Formula  Case  Method  Remark  Result
(111) face of bare platinum  ordered monolayer of the phosphonic acid C4H11O3P (R-PO(OH)2 → RPO3* + H2, R = butyl)  BEEF-vdW on rev-vdW-DF2 geometries  not checked against measurements; a small difference, which magnifies errors  reaction energy per added molecule (on going from 3.75 to 4.28 per nm², negative if favourable) 0.6 eV; reaction energy per added molecule (on going from 4.28 to 5.00 per nm², negative if favourable) 1.5 eV
Si(111), with one OH on each top Si atom  ordered monolayer of the aminosilane C8H21NSi (O-H* + R-SiMe2(NMe2) → O-SiMe2R* + HNMe2, R = butyl)  rev-vdW-DF2  not checked against measurements; a small difference, which magnifies errors  reaction energy per added molecule (on going from 2.23 to 2.61 per nm², negative if favourable) -0.9 eV; reaction energy per added molecule (on going from 2.61 to 3.13 per nm², negative if favourable) 1.0 eV
(100) face of bare copper  ordered monolayer of the thiol C11H22S (R-SH → RS* + ½ H2, R = undec-10-enyl)  BEEF-vdW on rev-vdW-DF2 geometries  not checked against measurements; without the metal adatoms that real thiolates bind; a small difference, which magnifies errors  reaction energy per added molecule (on going from 3.94 to 4.51 per nm², negative if favourable) -1.9 eV; reaction energy per added molecule (on going from 4.51 to 5.26 per nm², negative if favourable) -0.6 eV
clean monoclinic ZrO2(001)  ordered monolayer of the sulfonic acid C12H26O3S (R-SO3H → RSO3* + H*, R = dodecyl, H* on a surface anion)  rev-vdW-DF2  not checked against measurements; the surface may rebuild to a lower form; a small difference, which magnifies errors; at one density or more, includes a rearrangement of the surface  reaction energy per added molecule (on going from 2.48 to 3.73 per nm², negative if favourable) -3.7 eV
hydroxylated rutile SnO2(110), with 4.7 terminal OH and 4.7 bridging OH per nm²  ordered monolayer of the aminosilane C12H29NSi (O-H* + R-SiMe2(NMe2) → O-SiMe2R* + HNMe2, R = octyl)  r2SCAN+rVV10 on rev-vdW-DF2 geometries  not checked against measurements; sensitive to the slab's thickness; a small difference, which magnifies errors  reaction energy per added molecule (on going from 2.33 to 3.11 per nm², negative if favourable) 0.5 eV
(110) face of bare tantalum  ordered monolayer of the carboxylic acid C5H10O2 (R-COOH → RCOO* + ½ H2, R = butyl)  BEEF-vdW on rev-vdW-DF2 geometries  not checked against measurements; a small difference, which magnifies errors; at one density or more, a carboxylate has bent over, and binds through its carbon too  reaction energy per added molecule (on going from 3.72 to 4.35 per nm², negative if favourable) -1.9 eV; reaction energy per added molecule (on going from 4.35 to 5.21 per nm², negative if favourable) -2.2 eV
bare GaN(10-10)  ordered monolayer of the amine C12H27N (R-NH2 → RNH2*, R = dodecyl)  rev-vdW-DF2  not checked against measurements; a small difference, which magnifies errors; at one density or more, protons moved, so the layer isn't quite the equation's product  reaction energy per added molecule (on going from 2.43 to 3.04 per nm², negative if favourable) -3.9 eV; reaction energy per added molecule (on going from 3.04 to 4.06 per nm², negative if favourable) -2.3 eV
bare Rh(111)  ordered monolayer of the carboxylic acid C5H10O2 (R-COOH → RCOO* + ½ H2, R = butyl)  rev-vdW-DF2  not checked against measurements; a small difference, which magnifies errors  reaction energy per added molecule (on going from 4.02 to 4.60 per nm², negative if favourable) -1.2 eV; reaction energy per added molecule (on going from 4.60 to 5.36 per nm², negative if favourable) -0.8 eV
bare TiC(100)  ordered monolayer of the thiol C6H6S (R-SH → RS* + ½ H2, R = phenyl)  rev-vdW-DF2  not checked against measurements; a small difference, which magnifies errors  reaction energy per added molecule (on going from 3.06 to 3.57 per nm², negative if favourable) -0.9 eV; reaction energy per added molecule (on going from 3.57 to 4.29 per nm², negative if favourable) -0.1 eV
pristine (100) face of TiN  ordered monolayer of the phosphonic acid C11H25O4P (R-PO(OH)2 → RPO3H* + ½ H2, R = 11-hydroxyundecyl)  rev-vdW-DF2  not checked against measurements; a small difference, which magnifies errors  reaction energy per added molecule (on going from 3.20 to 3.74 per nm², negative if favourable) -4.6 eV; reaction energy per added molecule (on going from 3.74 to 4.48 per nm², negative if favourable) -4.2 eV
bare MgO(100)  ordered monolayer of the phosphonic acid C8H19O3P (R-PO(OH)2 → RPO3H* + H*, R = octyl, H* on a surface anion)  optB88-vdW on rev-vdW-DF2 geometries  not checked against measurements; a small difference, which magnifies errors; at one density or more, protons moved, so the layer isn't quite the equation's product; at one density or more, the molecules pull a cation off the surface, and may etch it  reaction energy per added molecule (on going from 3.79 to 4.55 per nm², negative if favourable) -5.7 eV
pristine (110) face of NiAl  ordered monolayer of the thiol C11H22S (R-SH → RS* + ½ H2, R = undec-10-enyl)  rev-vdW-DF2  not checked against measurements; a small difference, which magnifies errors  reaction energy per added molecule (on going from 3.46 to 4.33 per nm², negative if favourable) -1.8 eV
uncoated hexagonal La2O3 (0001)  ordered monolayer of the alcohol C8H18O (R-OH → RO* + H*, R = octyl, H* on a surface anion)  BEEF-vdW on rev-vdW-DF2 geometries  not checked against measurements; a small difference, which magnifies errors; at one density or more, includes a rearrangement of the surface  reaction energy per added molecule (on going from 2.99 to 3.74 per nm², negative if favourable) -1.1 eV; reaction energy per added molecule (on going from 3.74 to 4.99 per nm², negative if favourable) 0.2 eV
(111) face of bare nickel  ordered monolayer of the phosphonic acid C7H9O3P (R-PO(OH)2 → RPO3H* + ½ H2, R = benzyl)  r2SCAN+rVV10 on rev-vdW-DF2 geometries  not checked against measurements; a small difference, which magnifies errors  reaction energy per added molecule (on going from 3.21 to 3.85 per nm², negative if favourable) -2.6 eV; reaction energy per added molecule (on going from 3.85 to 4.81 per nm², negative if favourable) -1.3 eV
bare tetragonal SrTiO3(001), TiO2-ended  ordered monolayer of the phosphonic acid C6H7O3P (R-PO(OH)2 → RPO3H* + H*, R = phenyl, H* on a surface anion)  optB88-vdW on rev-vdW-DF2 geometries  not checked against measurements; a small difference, which magnifies errors; at one density or more, not every molecule is bonded to the surface; at one density or more, protons moved, so the layer isn't quite the equation's product  reaction energy per added molecule (on going from 3.30 to 4.95 per nm², negative if favourable) -1.7 eV
hydroxylated α-Al2O3(1-102) with 4.1 terminal and 4.1 bridging OH per nm²  ordered monolayer of the aminosilane C14H16F17NSi (O-H* + R-SiMe2(NMe2) → O-SiMe2R* + HNMe2, R = 1H,1H,2H,2H-perfluorodecyl)  r2SCAN+rVV10 on rev-vdW-DF2 geometries  not checked against measurements; a small difference, which magnifies errors  reaction energy per added molecule (on going from 2.05 to 2.74 per nm², negative if favourable) -1.4 eV
pristine (10-10) face of AlN  ordered monolayer of the phosphonic acid C12H11O3P (R-PO(OH)2 → RPO3H* + H*, R = biphenyl-4-yl, H* on a surface anion)  rev-vdW-DF2  not checked against measurements; a small difference, which magnifies errors; at one density or more, protons moved, so the layer isn't quite the equation's product  reaction energy per added molecule (on going from 2.59 to 3.24 per nm², negative if favourable) -8.0 eV
(10-10) face of bare ruthenium  ordered monolayer of the carboxylic acid C9H18O2 (R-COOH → RCOO* + ½ H2, R = octyl)  rev-vdW-DF2  not checked against measurements; a small difference, which magnifies errors  reaction energy per added molecule (on going from 3.49 to 4.36 per nm², negative if favourable) -2.7 eV
pristine (100) face of ZrN  ordered monolayer of the thiol C12H26S (R-SH → RS* + ½ H2, R = dodecyl)  BEEF-vdW on rev-vdW-DF2 geometries  not checked against measurements; a small difference, which magnifies errors  reaction energy per added molecule (on going from 3.18 to 3.82 per nm², negative if favourable) -2.6 eV; reaction energy per added molecule (on going from 3.82 to 4.77 per nm², negative if favourable) -2.6 eV
bare rutile GeO2(110)  ordered monolayer of the phosphonic acid C10H6F17O3P (R-PO(OH)2 → RPO3H* + H*, R = 1H,1H,2H,2H-perfluorodecyl, H* on a surface anion)  BEEF-vdW on rev-vdW-DF2 geometries  not checked against measurements; sensitive to the slab's thickness; a small difference, which magnifies errors; at one density or more, protons moved, so the layer isn't quite the equation's product  reaction energy per added molecule (on going from 2.24 to 2.80 per nm², negative if favourable) -2.9 eV
pristine (111) face of Cu2O  ordered monolayer of the carboxylic acid C12H25NO2 (R-COOH → RCOO* + H*, R = 11-aminoundecyl, H* on a surface anion)  BEEF-vdW on rev-vdW-DF2 geometries  not checked against measurements; a non-stoichiometric surface may be more stable; a small difference, which magnifies errors; at one density or more, not every molecule is bonded to the surface; at one density or more, protons moved, so the layer isn't quite the equation's product; at one density or more, includes a rearrangement of the surface  reaction energy per added molecule (on going from 3.23 to 4.84 per nm², negative if favourable) -1.2 eV
bare Au(111)  ordered monolayer of the alkyne C12H5F17 (R-C≡CH → RCC* + ½ H2, R = 1H,1H,2H,2H-perfluorodecyl)  r2SCAN+rVV10 on rev-vdW-DF2 geometries  not checked against measurements; without the herringbone reconstruction; a small difference, which magnifies errors  reaction energy per added molecule (on going from 2.29 to 2.75 per nm², negative if favourable) -0.7 eV; reaction energy per added molecule (on going from 2.75 to 3.43 per nm², negative if favourable) -1.1 eV
clean β-Ga2O3(010)  ordered monolayer of the carboxylic acid C11H5F17O2 (R-COOH → RCOO* + H*, R = 1H,1H,2H,2H-perfluorodecyl, H* on a surface anion)  optB88-vdW on rev-vdW-DF2 geometries  not checked against measurements; the uncoated surface has a lower, rebuilt form; a small difference, which magnifies errors  reaction energy per added molecule (on going from 1.46 to 2.91 per nm², negative if favourable) -3.2 eV
bare Al(111)  ordered monolayer of the sulfonic acid C18H38O3S (R-SO3H → RSO3* + ½ H2, R = octadecyl)  rev-vdW-DF2  not checked against measurements; a thicker slab binds a little more weakly; a small difference, which magnifies errors  reaction energy per added molecule (on going from 3.63 to 4.15 per nm², negative if favourable) -3.0 eV; reaction energy per added molecule (on going from 4.15 to 4.84 per nm², negative if favourable) -2.7 eV